First-principles data

| formula | space group | functional | result |
|---|---|---|---|
| Mn7Co | Fm-3m, No. 225 | TM | DOS within ~0.2 eV of EF 1.315 states/eV per atom; spin polarization P close to the Fermi level 28.44 %; largest local spin magnetic moment μ_spin 0.455 μB |
| Zn2Au2LaMg | P-3m1, No. 164 | PBEsol | DOS within ~0.2 eV of EF 0.576 states/eV per atom; polycrystalline shear modulus in the Voigt-Reuss-Hill approximation 17.84 GPa; aggregate Young's modulus Y (VRH) 50.07 GPa; elastic constant C11 153.1 GPa; elastic constant C12 86.66 GPa; elastic constant C13 54.92 GPa |